Co2Ni3Cu2 (R3m), (11-20) surface, 6.2 Å film by PBE → mean density of states in a window of roughly ±0.2 eV centred on EF 1.141 states/eV per atom, near-EF spin polarization -70.93 %, highest spin magnetic moment among all atomic sites 1.922 μB